Calculations on trimethyl(pyrrolidino)silane adsorbed on hydroxylated monoclinic HfO2(-111), with 2.3 terminal OH and 2.3 bridging OH per nm² (adsorbed without dissociation, 0.76/nm²) with ωB97M-V//r²SCAN+rVV10 (remark: not checked against measurements) yield an adsorption energy (negative if bound) of -1.49 eV.

Calculations on an In atom (bonded to 6 O at 2.12 to 2.43 Å) in amorphous multicomponent oxide with In, Ga and Zn cations in a mole ratio of 4:2:3 (sample 6, generated by quenching, no defect introduced) with r²SCAN with semicore states (remark: such values missed their lab check, which had only other elements; a learned potential made the glass; the sign means little, as η is near 1) yield a ¹¹⁵In NMR quadrupolar coupling parameter C_Q of -160 MHz.

With RPBE, we obtain for silicon impurity at the CSL Σ3 (112)[1$\bar{1}$0] symmetric tilt boundary in face-centred cubic aluminum (1 solute atom per 0.78 nm²) (remark: only its sign in r2SCAN was checked against measurements) a Rice-Wang strengthening energy per solute atom (positive = strengthening, negative = embrittling), solute in its most stable site on either fracture surface of -0.18 eV.

Calculations on the reaction N-H* + HfI4 → N-HfI3* + HI at a full inhibitor layer of acetic acid (bound by AcOH + NH2* → C2H3O2* + NH3; 4.3 per nm²), less one molecule per cell, on a-Si$_{3}$N$_{4}$ with 4.3 NH$_{2}$/nm² and 4.3 NH/nm² (supercell area of 1.16 nm²) with HSE06-D3(BJ)//r²SCAN+rVV10 (remark: not checked against measurements; its edge-sharing tetrahedra may be unusually reactive; one patch of a glass that a learned potential made; the slab has a lower form) yield a ΔE‡ relative to the separated reactants of -0.49 eV, a barrier height measured from the adsorbed state of 1.75 eV, an inhibitor-induced shift in transition-state energy (inhibited minus uninhibited surface, each at its best site) of 1.32 eV and an energy of the separated products relative to the separated reactants of -0.89 eV.